Task: estimate the r2SCAN result for Co at the grain boundary of a Σ5 (001) twist bicrystal of fcc Ir (1.35 solute atoms per nm²) (remark: this method missed its lab check).
Answer: impurity segregation energy at its preferred segregation site, relative to its preferred site in bulk iridium (negative if bound) -0.15 eV